crystal & space group & case & expt. & theory & remark & result \\
\hline
tetragonal Cl2CoO2Sr2 & I4/mmm & - & - & WC & - & electronic DOS in a window of about ±0.4 eV centered on the Fermi energy 0.439 states/eV per atom; spin polarization near the Fermi level -81.44 %; max. atomic spin moment ms 2.154 μB \\
scheelite-type O4VY & - & substitutional Bi on the Y site, 25% Bi doping & undoped O4VY (I41/amd): band gap 3.5 eV & HSE06 & - & calculated largest eigenvalue gap in the neighborhood of the Fermi level 3.953 eV; calculated energy of the lowest unoccupied state relative to the highest occupied state 3.953 eV \\
LuSn2Zn & - & thin film exposing the (100) face, around 8 Å in thickness & - & r2SCAN & doubtful & electronic DOS in a window of about ±0.2 eV centered on the Fermi energy 0.552 states/eV per atom \\
cubic IrNiSi & F-43m & substitutional Zn on the Si site, substituted fraction x = 1/8 & - & SOGGA & doubtful & ΔE_sub 3.11 eV \\